* ZrPd2Cu [Pmmn], (100) facet, 9.1 Å slab: DFT-HSE06 density of states within about 0.2 eV of the Fermi energy 0.435 states/eV per atom
* CoNi, film with its surfaces parallel to the (001) planes, t_film ≈ 8 Å, surface ∥ parent {10-11}_hex, Ir replacing the outermost Co: DFT-PBEsol electron work function 5.5 eV
* Ca2SCl2 [P-3m1]: GAM hole effective mass (harmonic mean over directions) 1.127 mₑ
* Ta2W3Mo2 [R-3m], (10-11) facet, 11.4 Å slab: BLYP (remark: doubtful: it includes the strain energy of another functional's geometry) surface formation energy 2.5 J/m^2
* Cd4HgSeTe4 [Cm]: DFT-HSE06 calculated Eg^dir 0.997 eV
* CuAuAgZn4 [P2/m]: DFT-r2SCAN mean atomic volume 16 Å^3/atom
* Pd5Ag [P4/mmm], (110) facet, 11.7 Å slab: optB88-vdW (remark: doubtful) density of states within about 0.2 eV of the Fermi energy 1.659 states/eV per atom
* MgHg4SeTe4 [Imm2]: DFT-r2SCAN lattice parameter a 4.585 Å, cell length b 4.595 Å, cell length c 31.98 Å, crystal density 6.980 g/cm3, mean NN distance 2.774 Å, shortest interatomic contact 2.615 Å
* Ca2PtPd3Ga4 [P-4m2], Ga_Pd^{0} center (4-fold site), 30-atom supercell, referenced to the pure elements: DFT-r2SCAN (remark: doubtful: it includes the strain energy of another functional's geometry) formation energy E_f 1.1 eV
* corundum-type In2O3 [R-3c], Cu substituting for In, 1 in 12: DFT-PBEsol substitutional energy 3.8 eV
* In7GaAs7Sb [Cm], neutral In-on-As antisite (site 5 of 5), 32-atom cell, from the pure elements: BEEF-vdW (remark: doubtful: it includes the strain energy of another functional's geometry) formation energy E_f 2.1 eV
* AgBi2S3F [P2_1/m]: DFT-PBEsol ΘD (elastic) 171.8 K